Calculated properties

InNi<sub>3</sub>Mg<sub>4</sub> (space group P4/mmm, no. 123), at the lattice parameters of Mg<sub>4</sub>Pd<sub>3</sub>In
functional: SCAN+rVV10
average DOS within approximately ±0.2 eV of the Fermi level: 0.552 states/eV per atom

Ge<sub>2</sub>Si<sub>2</sub>C (space group Imm2, no. 44), at 12 GPa
functional: GFN1-xTB (tight binding)
average DOS within approximately ±0.2 eV of the Fermi level: 0.114 states/eV per atom

A15 AuV<sub>3</sub> (space group Pm-3n, no. 223), uniaxial ε_[110] = +2%, ε<sub>⊥</sub> = 0
functional: r2SCAN
average DOS within approximately ±0.2 eV of the Fermi level: 1.605 states/eV per atom
uniaxial stress (tension positive): 5.842 GPa

tungsten (space group Fd-3m, no. 227), (001)-plane biaxial strain: +1.5%
functional: vdW-DF3-opt2
average DOS within approximately ±0.2 eV of the Fermi level: 1.308 states/eV per atom
total energy per atom referenced to zero strain: 2.582 meV/atom
mean in-plane normal stress in the tension-positive convention: 2.203 GPa

Al<sub>4</sub>PtRu<sub>2</sub> (space group R-3m, no. 166)
functional: vdW-DF3-opt1
average DOS within approximately ±0.2 eV of the Fermi level: 0.431 states/eV per atom

CuRh<sub>8</sub> (space group I4/mmm, no. 139)
functional: r2SCAN+rVV10
average DOS within approximately ±0.2 eV of the Fermi level: 1.618 states/eV per atom

Ni<sub>5</sub>Ge<sub>2</sub>Si<sub>3</sub> (space group P2/m, no. 10), at 4.5 GPa
functional: LDA
average DOS within approximately ±0.2 eV of the Fermi level: 0.389 states/eV per atom

Nb<sub>2</sub>W<sub>2</sub>C<sub>3</sub> (space group C2/m, no. 12)
functional: r2SCAN
average DOS within approximately ±0.2 eV of the Fermi level: 0.362 states/eV per atom

Al<sub>3</sub>CoNi<sub>2</sub> (space group P3m1, no. 156)
functional: AM05
average DOS within approximately ±0.2 eV of the Fermi level: 0.740 states/eV per atom
spin polarization near E<sub>F</sub>: -39.82 %
highest spin magnetic moment among all atomic sites: 1.259 Bohr magnetons

Al<sub>5</sub>NAs<sub>2</sub>Sb<sub>2</sub> (space group Cm, no. 8)
functional: MS-B86bl
average DOS within approximately ±0.2 eV of the Fermi level: 0.069 states/eV per atom

nickel
functional: AM05
average DOS within approximately ±0.2 eV of the Fermi level: 1.677 states/eV per atom
mean magnitude of the group velocity on the Fermi surface: 2.837 10⁵ m/s
spin polarization near E<sub>F</sub>: -80.26 %
highest spin magnetic moment among all atomic sites: 0.689 Bohr magnetons
experiment: ordered moment = 0.6 μB (fcc, for Ni, 0 K, neutron diffraction)

Zn<sub>3</sub>Pd<sub>5</sub> (space group Cmmm, no. 65)
functional: OFR2
average DOS within approximately ±0.2 eV of the Fermi level: 0.351 states/eV per atom

PtV<sub>2</sub>Ta<sub>6</sub> (space group Immm, no. 71)
functional: PBEsol
average DOS within approximately ±0.2 eV of the Fermi level: 0.821 states/eV per atom
modulus of rigidity (Hill average): 77.23 GPa
Hill Young's modulus E<sub>H</sub>: 207.5 GPa
VRH Poisson's ratio: 0.343
v<sub>L</sub> (polycrystal): 4.551 km s⁻¹
transverse wave speed c<sub>T</sub> in a polycrystalline solid: 2.224 km s⁻¹

AlIr<sub>6</sub>Y<sub>2</sub> (space group C2/m, no. 12), at the lattice parameters of Y<sub>2</sub>Pt<sub>6</sub>Al
functional: r2SCAN
average DOS within approximately ±0.2 eV of the Fermi level: 0.700 states/eV per atom

Nb<sub>9</sub>Cr (space group P4/mmm, no. 123)
functional: BEEF-vdW
average DOS within approximately ±0.2 eV of the Fermi level: 1.466 states/eV per atom

ScLu<sub>3</sub>Ge<sub>4</sub> (space group Cm, no. 8)
functional: HSE06
average DOS within approximately ±0.2 eV of the Fermi level: 0.369 states/eV per atom

GaIn<sub>3</sub>Te<sub>3</sub>Se (space group Cm, no. 8), +0.75% strain applied along the [010] axis
functional: PBEsol
average DOS within approximately ±0.2 eV of the Fermi level: 0.418 states/eV per atom
total energy per atom referenced to zero strain: 0.165 meV/atom
uniaxial stress (tension positive): 0.295 GPa

ZnAu<sub>2</sub>PdY<sub>4</sub> (space group R-3m, no. 166)
functional: HISS
average DOS within approximately ±0.2 eV of the Fermi level: 0.416 states/eV per atom

TaNi3 (space group Pm-3m)
functional: r2SCAN
average DOS within approximately ±0.2 eV of the Fermi level: 1.910 states/eV per atom
mean magnitude of the group velocity on the Fermi surface: 1.398 10⁵ m/s
C11: 265.4 GPa
C12: 219.3 GPa
C44: -0.12 GPa

LuZrSi2 (space group Amm2), on the lattice of YLuSi2
functional: LDA
average DOS within approximately ±0.2 eV of the Fermi level: 0.500 states/eV per atom
mean magnitude of the group velocity on the Fermi surface: 3.583 10⁵ m/s

Sc<sub>2</sub>OS<sub>2</sub> (space group P4/nmm, no. 129), (001)-plane biaxial strain: +3.6%
functional: PBEsol
average DOS within approximately ±0.2 eV of the Fermi level: 0.206 states/eV per atom
total energy per atom referenced to zero strain: 27.36 meV/atom
mean in-plane normal stress in the tension-positive convention: 6.878 GPa

AgCu<sub>4</sub>Ir (space group P3m1, no. 156)
functional: PBEsol
average DOS within approximately ±0.2 eV of the Fermi level: 0.529 states/eV per atom

ZnHgSeTe (space group Pmn2<sub>1</sub>, no. 31)
functional: PBEsol
average DOS within approximately ±0.2 eV of the Fermi level: 0.020 states/eV per atom

CrIr3 (space group P63/mmc), +2.25% uniaxial strain along [0001]
functional: r2SCAN
average DOS within approximately ±0.2 eV of the Fermi level: 0.731 states/eV per atom
spin polarization near E<sub>F</sub>: 37.66 %
highest spin magnetic moment among all atomic sites: 2.135 Bohr magnetons